Calculated properties

Task: estimate the r2SCAN+rVV10 result for gallium oxybromide (Pca2_1).
Answer: D_calc 4.34 g/cm³, E_hull (compound itself excluded from the hull) 5 meV atom⁻¹ and E_coh 4.05 eV/atom

Q: What does r2SCAN meta-GGA give for NiSiP4 (P2_1/c)?
A: The D_calc is 4.01 g/cm³, the E_hull (compound itself excluded from the hull) is 9 meV atom⁻¹, the E_coh is 4.10 eV/atom and the total DOS at the Fermi energy is 0.12 per eV per atom.

Q: What does r2SCAN meta-GGA give for Ag3CuF6 (Fm-3m)?
A: The D_calc is 5.99 g/cm³ and the E_coh is 3.14 eV/atom.

Task: estimate the r2SCAN meta-GGA result for Li2MnO2 (I2_12_12_1).
Answer: D_calc 3.34 g/cm³ and E_coh 4.35 eV/atom

Q: What does r2SCAN meta-GGA give for MgAu6Sb (P4/mmm)?
A: The D_calc is 15.02 g/cm³, the E_hull (compound itself excluded from the hull) is 58 meV atom⁻¹, the E_coh is 3.26 eV/atom and the total DOS at the Fermi energy is 0.26 per eV per atom.

Task: estimate the r2SCAN+rVV10 result for BaCa2Tl (I-4).
Answer: D_calc 4.43 g/cm³ and E_coh 2.54 eV/atom

Q: What does DFT (PBE) give for BeAl2C2 (R-3m)?
A: The D_calc is 2.82 g/cm³, the E_hull (compound itself excluded from the hull) is 39 meV atom⁻¹ and the E_coh is 5.36 eV/atom.

Task: estimate the r2SCAN+rVV10 result for Ba2ZnN2 (I4/mmm).
Answer: D_calc 5.52 g/cm³, E_hull (compound itself excluded from the hull) -68 meV atom⁻¹ and E_coh 3.81 eV/atom

Task: estimate the r2SCAN meta-GGA result for Li4MoTc2O12 (Pnma).
Answer: D_calc 3.66 g/cm³, E_hull (compound itself excluded from the hull) 11 meV atom⁻¹ and E_coh 5.06 eV/atom

Q: What does DFT (PBE) give for LuPt3B2 (P6/mmm)?
A: The D_calc is 15.37 g/cm³, the E_hull (compound itself excluded from the hull) is 229 meV atom⁻¹, the E_coh is 6.06 eV/atom and the total DOS at the Fermi energy is 0.61 per eV per atom.

Q: What does DFT (PBE) give for Ti5GeSi2 (Cmcm)?
A: The D_calc is 4.85 g/cm³, the E_hull (compound itself excluded from the hull) is -1 meV atom⁻¹, the E_coh is 5.66 eV/atom and the total DOS at the Fermi energy is 0.57 per eV per atom.

Task: estimate the r2SCAN meta-GGA result for Ti2O(PO4)2 (I4/mmm).
Answer: D_calc 2.10 g/cm³ and E_coh 6.02 eV/atom

Q: What does r2SCAN meta-GGA give for MgNi2Ge (Fm-3m)?
A: The D_calc is 7.14 g/cm³, the E_hull (compound itself excluded from the hull) is 115 meV atom⁻¹, the E_coh is 3.97 eV/atom and the total DOS at the Fermi energy is 0.51 per eV per atom.

Q: What does DFT (PBE) give for MgFeGe (Pnma)?
A: The D_calc is 5.40 g/cm³, the E_hull (compound itself excluded from the hull) is 62 meV atom⁻¹, the E_coh is 3.51 eV/atom and the total DOS at the Fermi energy is 0.74 per eV per atom.

Q: What does DFT (PBE) give for magnesium nitride chloride (R-3m)?
A: The D_calc is 2.84 g/cm³, the E_hull (compound itself excluded from the hull) is 21 meV atom⁻¹ and the E_coh is 3.58 eV/atom.

Q: What does r2SCAN+rVV10 give for BiInSe2 (P-3m1)?
A: The D_calc is 6.91 g/cm³ and the E_coh is 3.06 eV/atom.

Task: estimate the r2SCAN+U result for MnVF6 (R-3).
Answer: D_calc 3.46 g/cm³

Task: estimate the r2SCAN+rVV10 result for KCrO2 (Cmcm).
Answer: D_calc 3.17 g/cm³ and E_coh 4.44 eV/atom

Task: estimate the DFT (PBE) result for LaMoBO6 (P2_1).
Answer: D_calc 4.79 g/cm³, E_hull (compound itself excluded from the hull) 11 meV atom⁻¹ and E_coh 6.57 eV/atom

Task: estimate the r2SCAN meta-GGA result for Ho2Hg (Pnma).
Answer: D_calc 10.98 g/cm³ and total DOS at the Fermi energy 0.25 per eV per atom

Q: What does r2SCAN meta-GGA give for LiYCoGa5 (P4/nmm)?
A: The D_calc is 6.53 g/cm³, the E_coh is 3.47 eV/atom and the total DOS at the Fermi energy is 0.387 per eV per atom.

Q: What does r2SCAN meta-GGA give for La2Ir2In (Cmmm)?
A: The D_calc is 10.37 g/cm³, the E_coh is 5.62 eV/atom and the total DOS at the Fermi energy is 0.78 per eV per atom.

Task: estimate the r2SCAN+rVV10 result for Ba6(S3)(SH)2SF6 (P1).
Answer: D_calc 4.42 g/cm³ and E_coh 4.76 eV/atom

Q: What does r2SCAN meta-GGA give for YbNiB4 (Pbam)?
A: The D_calc is 8.20 g/cm³, the E_hull (compound itself excluded from the hull) is 32 meV atom⁻¹, the E_coh is 5.76 eV/atom and the total DOS at the Fermi energy is 0.42 per eV per atom.